InGaAs2 [P3m1] was studied in PBE+D3(BJ) (remark: doubtful: it includes the strain energy of another functional's geometry), where its ΔEf equals -0.21 eV/atom.

Within MACE-MPA-0+D3(BJ) (machine-learned potential), the P_As defect in tetragonal tantalum arsenide [I4_1md] (site fraction 1/18) is found to have a substitution energy E_sub of -0.78 eV.

The Hf_Zr⁰ defect in tetragonal HfTiZr2O8 (hafnium titanium zirconium oxide) [P-42m] (calculated in a cell of 24 atoms) was studied in GGA-PBE, where its mean radial displacement of the defect's first coordination shell (positive outward) equals -0.014 angstrom and its maximum host-atom displacement equals 0.019 angstrom.

Cu substituting for Mn in cubic perovskite KMnF3 [Pm-3m] (25% Cu) was studied in LDA+U (remark: not the ground state), where its total magnetic moment per cell equals 14 Bohr magnetons and its maximum atom-resolved spin moment equals 4.564 Bohr magnetons.

A neutral C vacancy (next to 3 Hf and 3 Zr) in Hf3ZrC4 [R-3m] (32-atom cell, from the pure elements) was studied in PET-MAD-S 1.6 (machine-learned potential), where its formation enthalpy equals 1.36 eV.

Within DFT-LDA, a neutral Si-on-Sn antisite in Si4Ge3Sn [P3m1] (32-atom cell, from the pure elements) (remark: doubtful: it includes the strain energy of another functional's geometry) is found to have a formation enthalpy of -0.21 eV.

Within GGA-PBEsol, the H_i⁰ defect in wurtzite magnesium telluride (calculated in a cell of 36 atoms) is found to have a maximum host-atom displacement of 0.151 angstrom.

The (0001) surface of lonsdaleite (C) [P63/mmc] (6.2 Å film, hydrogen-capped) was studied in GGA-PBEsol, where its conduction band minimum below the vacuum level equals 0.90 eV.

Within PBE+D3(BJ), monoclinic CGeN2O [Cc] (remark: doubtful) is found to have a directionally averaged hole effective mass (harmonic mean) of 2.215 m₀.

a (110)-oriented rock salt titanium nitride surface [Fm-3m] (6.0 Å thick) was studied in GGA-PBE, where its work function equals 3.28 eV. As measured, TiN (Fm-3m) has a work function of 4.7 eV.

Within SCAN, the V_Sc⁰ defect in rhombohedral ordered Sc0.5Ga0.5N [R-3m] (28-atom supercell, referenced to the pure elements) (remark: doubtful: it includes the strain energy of another functional's geometry) is found to have a formation enthalpy of 9.13 eV.

orthorhombic As2Ga4PSb [Pmm2] was studied in GGA-PBE (remark: doubtful), where its directionally averaged hole effective mass (harmonic mean) equals 0.079 m₀.

Within GGA-PBEsol, face-centered cubic silver is found to have a density of states within about 0.2 eV of the Fermi energy of 0.263 states/eV per atom and a ⟨vF⟩ of 14.21 10⁵ m/s.

A nanosheet of ordered Bi2Te0.5S2.5 was studied in PET-OMat-S (machine-learned potential), where its mixing enthalpy ΔH_mix with respect to Bi2Te3 and Bi2S3 in the same 2D structure equals 46.05 meV/atom.

Within MACE-MPA-0+D3(BJ) (machine-learned potential), the V_Si⁰ defect in orthorhombic silicon disulfide [Ibam] (36-site supercell, μ_S at the S-rich limit) is found to have a formation enthalpy of 2.21 eV.

Within GGA-PBE, a neutral Pt-on-Si antisite in Pt2Si [I4/mmm] (24-atom cell) is found to have a density of states within about 0.4 eV of the Fermi energy of 0.387 states/eV per atom.